Al2BeSi34C36 [Cm], treated as non-magnetic / DFT-r2SCAN / formation energy from the elements: -0.25 eV per atom